Simulation summary

GaN (P63mc) with Cd on 2.08% of the Ga sites (9.2×10²⁰ cm⁻³), periodic array of neutral dopants, at the undoped r2SCAN lattice, no spin-orbit coupling by TASK on r²SCAN geometries (remark: not checked against measurements) -> retained spectral weight (unfolded band, Fermi surface) 64 %, Cd-projected weight of the band at E_F 6.2 %, fraction of the band on the replaced host atom prior to doping, at the Fermi surface 0.5 %
adsorbed Ru cluster of size n = 6 on Ta(110), unreacted with the surface by RPBE (remark: the same calculation in r2SCAN+rVV10 missed its lab check) -> energy of the heaped or upright form less the flat-lying form 2.81 eV
free-standing α-Al2O3(0001) thin film (corundum, R-3c, 7 cation layers), indexed on a 4.8 × 4.8 × 13.0 Å cell, 2×2 cell, bare by r²SCAN+rVV10 (remark: not checked against measurements) -> surface stress σ_s parallel to the 9.50 Å side of the cell (+ tensile, − compressive) -4.41 N/m, surface stress component perpendicular to the 9.50 Å axis (positive in tension) -4.42 N/m, surface shear stress magnitude along the 9.50 Å cell vector 0.00 N/m
gaseous dicobalt hexacarbonyl tert-butylacetylene (CCTBA), Co atom (bonded to 5 C and Co; one of 2 alike), isolated molecule by r²SCAN ΔSCF on r²SCAN+rVV10 geometries (remark: less sure for a transition metal in a compound) -> core-level Co 2p3/2 binding-energy shift (relative to Co bonded to 7 C in gaseous CoCp(CO)2) 0.37 eV, initial-state part of the Co 2p3/2 shift (relative to Co bonded to 7 C in gaseous CoCp(CO)2) 1.18 eV, final-state (screening) part of the Co 2p3/2 shift (relative to Co bonded to 7 C in gaseous CoCp(CO)2) -0.81 eV